DFT results

- the reaction HCOOH* → CHOH* + O* on Mo(110) precovered with 1.7 (CH3)3CN per nm², 1.75 nm² cell: RPBE//rev-vdW-DF2 (remark: any barrier to entering the layer is left out) transition-state energy relative to the gas-phase reactant -0.24 eV